Relaxed structures from a DFT study of interstitial H near the interface of SiO2 on the polar faces of Al0.25Ga0.75N

They can include metastable forms and reference structures, such as a clean host or a free molecule. Learned potentials proposed many of the starting structures, and made any amorphous part.

A periodic cell (Al20Ga59H7N75O73Si33, charge -1), relaxed in r2SCAN:
267
Lattice="11.4786 0 0 -0.4415 11.4701 0 0.8757 -0.6175 24.9292" pbc="T T T"
N 8.483 7.157 0.503
N 2.251 8.827 0.488
N 4.594 11.042 0.592
N 9.38 4.142 0.703
N 3.267 5.712 0.745
N 0.133 6.435 0.73
N 5.404 7.918 0.699
N 6.22 4.885 0.763
N 1.878 0.441 0.883
N 10.358 1.123 0.945
N 7.204 1.891 0.879
N 1.011 3.396 0.864
N 10.717 9.557 0.874
N 7.765 10.309 0.859
N 4.111 2.687 0.954
Ga 10.271 7.705 1.246
Ga 4.057 9.28 1.211
Ga 6.767 0.066 1.338
Ga 3.732 0.84 1.317
Ga 11.13 4.694 1.35
Ga 8.01 5.396 1.26
Ga 1.89 7.031 1.28
Ga 7.201 8.5 1.308
Al 1.021 10.082 1.269
Ga 8.992 2.377 1.411
Ga 2.766 3.968 1.434
Al 4.996 6.166 1.383
Al 9.459 10.85 1.45
Al 0.577 1.658 1.464
Ga 5.888 3.159 1.502
N 10.258 7.721 3.23
N 4.089 9.222 3.229
N 1.082 9.992 3.205
N 6.757 0.084 3.302
N 3.715 0.855 3.296
N 0.61 1.648 3.332
N 11.152 4.689 3.3
N 8.019 5.448 3.254
N 4.99 6.217 3.288
N 1.953 7.013 3.275
N 7.143 8.48 3.265
N 9.426 10.796 3.325
N 8.957 2.403 3.36
N 5.893 3.204 3.419
N 2.792 3.996 3.372
Ga 1.934 0.33 3.877
Ga 10.309 1.125 3.933
Ga 4.107 2.653 3.95
Ga 9.375 4.209 3.929
Al 6.303 4.976 3.922
Al 3.245 5.75 3.912
Ga 0.147 6.482 3.881
Ga 8.499 7.222 3.899
Al 5.407 7.988 3.867
Al 2.362 8.765 3.881
Ga 10.769 9.504 3.864
Ga 7.643 10.272 3.916
Ga 4.558 11.016 3.916
Ga 7.192 1.868 3.966
Ga 1.015 3.437 3.953
N 1.928 0.346 5.828
N 6.314 4.979 5.821
N 3.222 5.763 5.817
N 5.403 8.031 5.784
N 2.393 8.746 5.815
N 10.766 9.518 5.817
N 10.31 1.117 5.871
N 7.18 1.842 5.907
N 4.104 2.655 5.892
N 0.983 3.45 5.886
N 9.431 4.219 5.879
N 0.175 6.457 5.86
N 8.513 7.251 5.856
N 7.612 10.313 5.879
N 4.589 11.011 5.889
Al 1.917 6.991 6.423
Ga 9.422 10.785 6.447
Al 6.755 0.091 6.483
Ga 3.69 0.844 6.477
Ga 0.608 1.627 6.474
Ga 8.971 2.402 6.456
Ga 5.889 3.192 6.487
Ga 2.77 3.967 6.456
Al 11.172 4.704 6.457
Ga 8.07 5.468 6.518
Ga 5 6.253 6.504
Ga 10.294 7.75 6.461
Ga 7.164 8.511 6.498
Al 4.13 9.26 6.453
Ga 1.047 10.037 6.458
N 11.178 4.679 8.342
N 1.925 6.972 8.326
N 6.756 0.114 8.381
N 3.668 0.894 8.435
N 0.647 1.586 8.42
N 8.975 2.393 8.376
N 5.862 3.238 8.443
N 2.805 3.931 8.392
N 10.274 7.782 8.41
N 4.173 9.239 8.371
N 1.064 10.103 8.427
N 9.437 10.775 8.386
N 8.031 5.452 8.473
N 5.055 6.256 8.503
N 7.127 8.488 8.466
Al 4.111 2.686 8.934
Ga 0.116 6.475 8.944
Ga 2.376 8.768 8.927
Ga 10.307 1.11 8.974
Ga 7.205 1.918 9.018
Ga 1.027 3.402 9.036
Ga 9.413 4.174 9.021
Ga 3.268 5.696 9.037
Ga 7.658 10.289 8.999
Ga 4.556 11.05 9.028
Al 1.954 0.377 9.05
Al 6.316 4.962 9.135
Ga 8.513 7.25 9.104
Ga 10.777 9.548 9.082
Al 5.417 8.017 9.158
N 4.082 2.744 10.768
N 10.304 1.129 10.879
N 9.435 4.113 10.932
N 0.153 6.503 10.866
N 2.362 8.697 10.864
N 7.698 10.3 10.913
N 1.993 0.401 10.999
N 7.258 1.928 10.965
N 0.992 3.323 10.98
N 3.202 5.734 11.025
N 8.538 7.255 11.043
N 4.532 11.035 11.019
N 6.318 4.948 11.096
N 10.832 9.592 11.082
Al 1.873 6.965 11.202
N 5.342 8.09 11.155
Ga 6.797 0.125 11.509
Ga 3.806 1.019 11.502
Ga 11.2 4.686 11.522
Ga 9.435 10.843 11.545
Al 0.554 1.555 11.556
Al 9.022 2.377 11.555
Ga 5.823 3.099 11.563
Ga 1.184 10.065 11.595
Ga 2.748 3.903 11.655
Ga 8.166 5.421 11.664
Ga 10.33 7.753 11.747
Ga 7.221 8.551 11.682
Al 3.941 9.35 11.672
Ga 4.974 6.224 11.816
O 5.087 2.009 13.003
O 2.662 9.777 13.112
O 11.73 0.986 13.179
O 9.311 2.139 13.247
H 2.795 3.789 13.172
O 6.977 -0.059 13.272
O 11.418 5.169 13.254
H 10.537 7.866 13.26
O 8.727 5.295 13.37
O 7.562 8.92 13.445
O 4.988 6.015 13.64
O 9.12 11.045 13.714
Si 10.311 1.101 13.957
Si 7.535 10.416 14.026
Si 10.113 5.261 14.189
Si 5.232 2.329 14.608
O 3.305 7.715 14.566
O 6.407 3.474 14.717
Si 3.034 9.3 14.683
O 4.437 10.07 14.845
Si 4.136 6.368 14.97
O 3.755 2.753 15.113
O 10.177 4.002 15.19
O 10.134 6.559 15.189
O 2.985 5.25 15.264
O 5.677 1.066 15.48
O 10.633 1.469 15.494
O 6.959 10.499 15.541
O 1.168 3.238 15.67
Si 2.702 3.753 15.829
Si 5.41 10.968 15.79
O 7.766 5.637 15.864
O 1.958 9.539 15.854
Si 11.081 2.966 16.006
Si 7.132 4.124 16.032
O 5.017 6.611 16.346
Si 8.971 6.696 16.291
O 8.693 8.297 16.514
O 10.997 9.652 16.642
O 8.144 3.057 16.706
O 5.916 4.297 17.09
Si 1.031 9.354 17.207
O 4.893 10.691 17.265
O 2.995 3.732 17.392
Si 9.549 9.413 17.351
O 10.624 3.098 17.562
O 8.689 10.768 17.6
Si 5.551 5.766 17.671
O 9.45 6.189 17.751
O 1.086 7.87 17.895
Si 9.063 2.993 18.055
O 1.503 10.445 18.306
O 6.89 6.278 18.48
O 4.358 5.578 18.727
Si 5.376 -0.278 18.807
O 8.886 1.609 18.835
Si 3.08 4.571 18.758
Si 8.519 0.045 18.931
O 4.687 1.206 18.941
O 1.76 5.48 18.919
Si 8.4 5.793 18.925
O 9.944 8.936 18.85
O 6.949 -0.102 19.113
O 8.559 4.178 19.056
Si 1.387 7.023 19.287
O 4.188 10.101 19.664
O 3.27 3.413 19.855
Si 1.424 10.878 19.899
Si 3.689 1.861 20.049
O 2.614 7.681 20.041
O 2.347 0.953 20.067
O 11.541 6.843 20.25
Si 10.036 9.858 20.2
O 8.752 10.833 20.24
O 8.866 6.508 20.289
O 11.313 10.824 20.261
H 4.847 8.13 20.598
Si 3.573 8.893 20.718
O 2.172 9.927 20.931
Si 10.172 7.118 21.046
O 10.027 8.708 21.324
O 4.501 1.929 21.448
O 5.835 -0.277 22.075
O 3.651 8.708 22.453
Si 5.292 1.135 22.58
O 10.088 6.429 22.552
O 6.228 8.602 23.167
O 5.3 4.097 23.295
O 11.467 4.261 23.314
O 1.45 7.337 23.305
O 6.472 1.896 23.41
O 10.18 1.898 23.402
O 8.763 4.078 23.398
O 2.726 4.72 23.364
O 7.409 6.223 23.419
O 1.539 0.919 23.529
O 4.715 6.553 23.545
Ga 5.986 10.322 23.517
O 8.175 -0.583 23.607
O 8.77 8.31 23.594
Si 2.597 8.415 23.591
O 10.32 10.347 23.632
O 4.118 0.624 23.68
Ga 7.001 3.69 23.739
Ga 1.158 5.582 23.69
Si 8.963 6.723 23.68
Si 10.192 3.443 23.812
Si 6.156 7.206 23.841
O 1.857 9.872 23.8
Ga 11.277 0.581 23.882
Si 4.185 5.055 23.867
Si 2.699 -0.046 24.038
Si 8.851 9.843 24.01
H 8.035 1.247 24.782
H 1.913 2.764 24.767
H 11.536 9.032 24.782
H 5.077 2.113 24.868

A periodic cell (Al20Ga59H7N75O73Si33, charge +1), relaxed in HSE06:
267
Lattice="11.4786 0 0 -0.4415 11.4701 0 0.8757 -0.6175 24.9292" pbc="T T T"
N 2.313 8.833 0.443
N 8.497 7.191 0.484
N 4.642 11.062 0.642
N 9.412 4.161 0.675
N 6.25 4.897 0.74
N 3.308 5.717 0.722
N 0.168 6.443 0.705
N 5.427 7.942 0.682
N 10.765 9.568 0.841
N 7.793 10.343 0.835
N 1.921 0.416 0.85
N 10.401 1.136 0.918
N 7.238 1.904 0.869
N 4.141 2.684 0.931
N 1.049 3.395 0.85
Ga 10.304 7.715 1.236
Ga 4.093 9.28 1.25
Ga 11.164 4.698 1.345
Ga 8.043 5.413 1.253
Ga 1.925 7.026 1.275
Ga 7.231 8.524 1.31
Al 1.065 10.061 1.282
Ga 6.826 0.097 1.404
Ga 3.757 0.852 1.36
Ga 9.035 2.397 1.404
Ga 2.8 3.975 1.432
Al 5.029 6.178 1.381
Al 9.503 10.862 1.438
Al 0.618 1.655 1.457
Ga 5.92 3.173 1.5
N 8.045 5.454 3.234
N 10.284 7.725 3.208
N 4.115 9.23 3.228
N 1.115 9.988 3.194
N 6.787 0.094 3.324
N 3.74 0.86 3.301
N 0.644 1.645 3.315
N 8.988 2.409 3.342
N 11.18 4.693 3.283
N 5.018 6.225 3.274
N 1.982 7.017 3.252
N 7.169 8.493 3.251
N 9.454 10.8 3.305
N 5.919 3.21 3.404
N 2.823 4.001 3.357
Ga 1.958 0.329 3.889
Ga 10.338 1.129 3.929
Ga 1.042 3.44 3.947
Ga 9.403 4.214 3.926
Al 6.331 4.982 3.922
Al 3.272 5.755 3.912
Ga 0.172 6.485 3.878
Ga 8.523 7.227 3.893
Al 5.436 7.992 3.873
Al 2.389 8.761 3.89
Ga 10.792 9.505 3.862
Ga 7.677 10.276 3.929
Ga 4.585 11.022 3.938
Ga 7.225 1.886 3.978
Ga 4.135 2.666 3.96
N 1.946 0.344 5.824
N 6.333 4.978 5.812
N 3.241 5.762 5.809
N 0.194 6.457 5.845
N 8.53 7.251 5.841
N 5.424 8.031 5.776
N 2.411 8.744 5.809
N 10.784 9.517 5.805
N 10.328 1.118 5.858
N 7.2 1.847 5.904
N 4.123 2.655 5.888
N 1.004 3.449 5.872
N 9.449 4.22 5.866
N 7.633 10.313 5.875
N 4.606 11.012 5.888
Al 1.935 6.987 6.423
Ga 9.442 10.787 6.447
Al 6.775 0.093 6.486
Ga 3.706 0.847 6.483
Ga 0.624 1.629 6.472
Ga 8.992 2.403 6.458
Ga 5.906 3.195 6.494
Ga 2.787 3.966 6.458
Al 11.191 4.701 6.451
Ga 8.087 5.469 6.515
Ga 5.019 6.252 6.503
Ga 10.311 7.747 6.456
Ga 7.183 8.51 6.499
Al 4.15 9.256 6.453
Ga 1.063 10.035 6.457
N 11.189 4.672 8.332
N 1.936 6.966 8.323
N 6.765 0.112 8.377
N 3.678 0.89 8.431
N 0.655 1.584 8.411
N 8.983 2.389 8.373
N 5.871 3.233 8.442
N 2.816 3.925 8.388
N 10.282 7.773 8.399
N 4.184 9.234 8.362
N 1.072 10.098 8.418
N 9.445 10.773 8.378
N 8.04 5.446 8.463
N 5.067 6.25 8.491
N 7.14 8.483 8.457
Al 4.121 2.682 8.939
Ga 0.123 6.466 8.937
Ga 2.389 8.764 8.914
Al 1.96 0.376 9.04
Ga 10.315 1.106 8.969
Ga 7.213 1.914 9.02
Ga 1.037 3.397 9.034
Ga 9.421 4.17 9.015
Ga 3.283 5.689 9.029
Ga 7.664 10.286 8.994
Ga 4.566 11.044 9.021
Al 6.325 4.957 9.136
Ga 8.52 7.24 9.1
Al 5.428 8.011 9.149
Ga 10.779 9.539 9.066
N 4.088 2.729 10.774
N 10.303 1.121 10.87
N 9.435 4.11 10.923
N 0.159 6.49 10.86
N 2.362 8.695 10.853
N 7.696 10.294 10.908
N 1.992 0.393 10.991
N 7.256 1.916 10.968
N 0.994 3.316 10.976
N 3.206 5.729 11.009
N 8.54 7.239 11.038
N 4.53 11.025 11.003
N 6.314 4.935 11.098
N 5.347 8.081 11.137
N 10.823 9.58 11.061
Al 1.879 6.958 11.171
Ga 6.793 0.112 11.504
Ga 3.804 1 11.486
Al 0.55 1.548 11.548
Al 9.024 2.374 11.542
Ga 11.198 4.676 11.521
Ga 1.167 10.054 11.528
Ga 9.433 10.836 11.528
Ga 5.821 3.083 11.572
Ga 2.75 3.897 11.644
Ga 8.162 5.407 11.663
Ga 10.334 7.739 11.733
Ga 7.223 8.54 11.666
Al 3.948 9.338 11.663
Ga 4.972 6.221 11.799
O 5.07 1.988 13.028
O 2.746 9.71 13.125
O 11.717 0.968 13.166
O 9.31 2.144 13.234
H 2.806 3.791 13.168
O 6.915 -0.103 13.272
O 11.366 5.14 13.261
H 10.549 7.854 13.251
O 8.68 5.238 13.382
O 7.553 8.908 13.431
O 4.95 6.071 13.628
O 9.085 11.05 13.684
Si 10.297 1.091 13.932
Si 7.513 10.402 14
Si 10.067 5.229 14.193
Si 5.19 2.261 14.638
O 3.233 7.676 14.71
Si 3.001 9.26 14.709
O 6.349 3.413 14.79
Si 4.121 6.342 14.98
O 4.384 10.005 15.022
O 3.712 2.674 15.154
O 10.159 4.004 15.242
O 10.063 6.546 15.176
O 3.001 5.191 15.254
O 5.616 1.001 15.544
O 10.612 1.447 15.474
O 6.961 10.477 15.528
O 1.144 3.21 15.711
Si 2.68 3.715 15.829
O 1.826 9.555 15.795
Si 5.424 10.914 15.845
O 7.729 5.57 15.909
Si 11.053 2.932 16.014
Si 7.099 4.059 16.08
O 5.038 6.551 16.344
Si 8.922 6.65 16.294
O 8.6 8.243 16.543
O 8.117 2.991 16.74
O 10.854 9.68 16.682
Si 0.917 9.397 17.142
O 5.92 4.247 17.179
O 2.974 3.752 17.401
Si 9.407 9.379 17.376
O 5.069 10.603 17.388
O 10.597 3.004 17.583
Si 5.577 5.747 17.676
O 9.446 6.163 17.749
O 8.491 10.696 17.695
O 1.03 7.942 17.898
Si 9.042 2.946 18.075
O 1.414 10.531 18.217
O 6.901 6.263 18.512
Si 3.111 4.607 18.739
O 4.369 5.626 18.735
Si 5.367 -0.44 18.915
O 8.806 1.572 18.885
O 1.804 5.538 18.941
Si 8.413 5.761 18.928
O 9.825 8.907 18.872
Si 8.429 0.025 19.023
O 4.477 0.911 19.064
O 8.567 4.147 19.069
Si 1.35 7.058 19.244
O 6.861 -0.077 19.43
Si 1.654 -0.382 19.734
O 3.365 3.436 19.824
O 4.403 9.767 19.806
O 2.09 1.162 19.941
Si 3.556 1.856 20.026
O 2.582 7.803 19.984
Si 9.94 9.834 20.199
O 11.16 10.88 20.155
O 8.893 6.48 20.291
O 11.561 6.88 20.257
O 8.649 10.787 20.327
Si 3.216 9.095 20.699
O 2.092 10.249 20.798
Si 10.176 7.116 21.047
O 10.052 8.71 21.329
H 6.63 -0.244 21.37
O 4.347 1.836 21.449
O 5.935 -0.241 22.056
O 3.622 8.679 22.223
Si 5.257 1.213 22.574
O 10.092 6.472 22.565
O 5.351 4.16 23.243
O 1.583 7.286 23.236
O 6.098 8.653 23.162
O 6.461 1.941 23.322
O 11.482 4.289 23.269
O 10.249 1.917 23.376
O 8.791 4.081 23.365
O 2.77 4.68 23.356
O 7.402 6.269 23.396
O 8.193 -0.569 23.538
O 1.626 0.876 23.497
O 4.692 6.597 23.528
O 4.238 0.457 23.629
Si 2.707 8.361 23.551
O 8.709 8.353 23.567
O 10.34 10.376 23.604
Ga 7.038 3.76 23.731
Ga 1.208 5.556 23.684
Si 8.959 6.77 23.68
O 1.989 9.832 23.687
Ga 6.033 10.342 23.69
Si 10.226 3.462 23.789
Si 6.149 7.241 23.842
Ga 11.341 0.603 23.874
Si 4.215 5.069 23.856
Si 2.757 -0.099 24.028
Si 8.88 9.877 23.998
H 8.088 1.248 24.776
H 1.953 2.768 24.757
H 11.59 9.045 24.752
H 5.113 2.112 24.851

A periodic cell (Al20Ga59H7N75O73Si33, charge -1), relaxed in HSE06:
267
Lattice="11.4786 0 0 -0.4415 11.4701 0 0.8757 -0.6175 24.9292" pbc="T T T"
N 8.479 7.189 0.501
N 2.306 8.809 0.497
N 9.395 4.16 0.7
N 0.161 6.438 0.738
N 6.233 4.867 0.769
N 3.299 5.71 0.751
N 5.413 7.903 0.769
N 7.743 10.364 0.822
N 1.882 0.405 0.899
N 7.21 1.884 0.866
N 1.03 3.39 0.881
N 10.754 9.555 0.873
N 10.379 1.154 0.956
N 4.105 2.672 0.976
N 4.556 11.056 1.032
Ga 10.285 7.708 1.248
Ga 8.014 5.409 1.258
Ga 1.925 7.028 1.302
Ga 7.194 8.544 1.318
Ga 4.091 9.3 1.276
Al 1.061 10.052 1.299
Ga 6.732 0.075 1.38
Ga 3.719 0.838 1.438
Ga 8.991 2.387 1.405
Ga 2.788 3.97 1.448
Ga 11.147 4.692 1.361
Al 5.022 6.155 1.412
Al 9.469 10.863 1.407
Al 0.601 1.645 1.482
Ga 5.888 3.139 1.513
N 10.264 7.716 3.232
N 1.096 9.98 3.232
N 0.613 1.644 3.349
N 11.159 4.689 3.308
N 8.025 5.451 3.256
N 5.002 6.202 3.315
N 1.956 7.005 3.291
N 7.154 8.493 3.275
N 4.087 9.178 3.324
N 9.435 10.793 3.301
N 6.8 0.101 3.368
N 3.678 0.891 3.411
N 8.959 2.413 3.358
N 5.895 3.199 3.433
N 2.797 4.005 3.388
Ga 1.923 0.325 3.923
Ga 10.305 1.122 3.922
Ga 9.379 4.21 3.931
Al 6.313 4.966 3.934
Al 3.253 5.752 3.933
Ga 0.153 6.479 3.889
Ga 8.5 7.226 3.899
Al 5.417 7.979 3.895
Al 2.371 8.749 3.922
Ga 10.77 9.505 3.859
Ga 7.658 10.28 3.934
Ga 4.565 11.014 3.87
Ga 7.202 1.873 3.991
Ga 4.108 2.67 3.994
Ga 1.021 3.435 3.96
N 6.319 4.971 5.836
N 3.222 5.758 5.841
N 5.416 8.016 5.812
N 10.758 9.513 5.82
N 1.912 0.337 5.869
N 10.302 1.113 5.87
N 7.181 1.848 5.933
N 4.105 2.663 5.935
N 0.983 3.445 5.897
N 9.43 4.215 5.886
N 0.173 6.451 5.872
N 8.513 7.244 5.861
N 2.381 8.734 5.854
N 7.619 10.304 5.9
N 4.588 11.008 5.895
Al 1.914 6.98 6.441
Al 4.135 9.258 6.443
Al 6.749 0.085 6.477
Ga 3.693 0.835 6.473
Ga 0.596 1.625 6.48
Ga 8.97 2.398 6.464
Ga 5.89 3.191 6.509
Ga 2.766 3.963 6.475
Al 11.17 4.696 6.461
Ga 8.071 5.465 6.523
Ga 5.005 6.245 6.514
Ga 10.289 7.745 6.461
Ga 7.168 8.506 6.509
Ga 1.035 10.027 6.469
Ga 9.42 10.783 6.455
N 11.169 4.667 8.349
N 6.751 0.109 8.387
N 3.659 0.884 8.446
N 0.631 1.582 8.429
N 8.968 2.387 8.388
N 2.795 3.921 8.412
N 1.918 6.958 8.35
N 10.262 7.772 8.414
N 4.17 9.229 8.373
N 1.049 10.09 8.438
N 9.428 10.77 8.398
N 5.856 3.231 8.466
N 8.025 5.446 8.483
N 5.052 6.244 8.515
N 7.125 8.482 8.48
Al 4.104 2.676 8.941
Ga 0.101 6.463 8.938
Ga 2.374 8.763 8.912
Al 1.939 0.37 9.036
Ga 10.296 1.104 8.977
Ga 7.197 1.908 9.024
Ga 1.018 3.392 9.043
Ga 9.403 4.166 9.023
Ga 3.27 5.682 9.041
Ga 7.645 10.285 9.003
Ga 4.553 11.039 9.015
Al 6.311 4.953 9.148
Ga 8.501 7.241 9.113
Ga 10.761 9.536 9.076
Al 5.412 8.008 9.156
N 4.072 2.725 10.784
N 10.285 1.119 10.883
N 9.422 4.108 10.938
N 0.14 6.49 10.864
N 2.348 8.69 10.854
N 7.679 10.295 10.926
N 1.968 0.386 10.993
N 7.244 1.916 10.977
N 0.979 3.31 10.991
N 3.193 5.724 11.029
N 4.52 11.022 11.015
N 6.304 4.934 11.112
N 8.521 7.246 11.057
N 10.809 9.579 11.08
Al 1.863 6.954 11.158
N 5.331 8.08 11.156
Ga 6.78 0.117 11.523
Ga 3.775 0.989 11.454
Ga 11.187 4.676 11.521
Ga 1.158 10.047 11.547
Ga 9.418 10.834 11.533
Al 0.532 1.541 11.555
Al 9.009 2.371 11.554
Ga 5.809 3.082 11.582
Ga 2.735 3.891 11.658
Ga 8.151 5.41 11.669
Ga 10.32 7.739 11.739
Ga 7.206 8.549 11.694
Al 3.929 9.336 11.657
Ga 4.961 6.218 11.81
O 5.085 2.029 13.046
O 2.691 9.731 13.11
O 11.702 0.955 13.174
O 9.307 2.144 13.247
H 2.786 3.785 13.182
O 6.932 -0.055 13.293
O 11.386 5.16 13.255
H 10.534 7.854 13.257
O 8.7 5.268 13.384
O 7.513 8.935 13.463
O 4.968 6.041 13.641
O 9.07 11.055 13.75
Si 10.289 1.093 13.955
Si 7.486 10.427 14.05
Si 10.09 5.255 14.188
Si 5.212 2.31 14.649
O 3.289 7.709 14.646
Si 3.021 9.288 14.684
O 6.377 3.46 14.781
O 4.392 10.079 14.918
Si 4.138 6.365 14.981
O 3.741 2.74 15.169
O 10.183 4.023 15.222
O 10.099 6.566 15.174
O 2.996 5.242 15.282
O 10.633 1.479 15.485
O 5.627 1.053 15.559
O 6.907 10.5 15.573
O 1.167 3.241 15.71
O 1.911 9.545 15.829
Si 2.697 3.758 15.858
O 7.744 5.636 15.886
Si 5.363 10.953 15.867
Si 11.077 2.966 16.012
Si 7.12 4.122 16.064
O 5.041 6.596 16.348
Si 8.95 6.697 16.282
O 8.662 8.297 16.511
O 10.968 9.644 16.644
O 8.15 3.068 16.717
O 5.936 4.298 17.158
Si 1.007 9.38 17.177
Si 9.515 9.413 17.337
O 2.975 3.783 17.428
O 4.845 10.626 17.35
O 10.623 3.076 17.575
O 8.692 10.79 17.582
Si 5.581 5.787 17.68
O 9.455 6.205 17.738
O 1.098 7.918 17.922
Si 9.063 3.009 18.061
O 1.475 10.524 18.244
O 6.911 6.31 18.494
O 4.385 5.643 18.742
O 8.833 1.627 18.833
Si 3.145 4.595 18.793
O 9.892 8.943 18.841
Si 5.395 -0.46 18.924
Si 8.513 0.06 18.904
Si 8.421 5.813 18.922
O 1.832 5.519 19.022
O 6.956 -0.165 19.096
O 8.579 4.201 19.059
O 4.571 0.913 19.186
Si 1.38 7.05 19.295
O 4.438 9.695 19.747
Si 1.737 -0.368 19.765
O 3.452 3.427 19.852
O 2.161 1.175 19.962
O 2.598 7.799 20.031
Si 3.644 1.848 20.158
Si 9.993 9.874 20.172
O 8.743 10.878 20.223
O 11.243 10.879 20.177
O 8.897 6.537 20.274
O 11.559 6.895 20.269
Si 3.278 9.091 20.719
O 2.173 10.261 20.819
H 7.031 9.021 20.988
Si 10.174 7.15 21.063
O 10.061 8.751 21.311
O 4.323 1.858 21.611
O 5.912 -0.184 21.763
O 3.681 8.655 22.227
Ga 6.62 9.936 22.152
Si 5.337 1.036 22.589
O 10.062 6.472 22.555
O 5.393 4.239 23.245
O 11.469 4.328 23.306
O 1.641 7.28 23.251
O 7.817 10.829 23.275
O 6.456 1.905 23.382
O 10.291 1.935 23.387
O 8.774 4.085 23.402
O 2.789 4.682 23.381
O 7.368 6.344 23.419
O 1.644 0.837 23.532
O 6.033 8.815 23.529
O 4.666 6.647 23.586
Si 2.787 8.343 23.583
O 8.77 8.355 23.567
O 4.269 0.427 23.712
Ga 7.017 3.664 23.747
Ga 1.233 5.564 23.717
Si 8.937 6.774 23.692
O 2.044 9.803 23.725
O 10.376 10.36 23.74
Si 10.22 3.474 23.813
Ga 11.361 0.604 23.907
Si 4.233 5.09 23.879
Si 6.125 7.314 23.929
Si 8.858 9.891 23.986
Si 2.805 -0.119 24.065
H 8 1.227 24.773
H 1.945 2.747 24.788
H 11.591 9.035 24.783
H 5.067 2.029 24.89
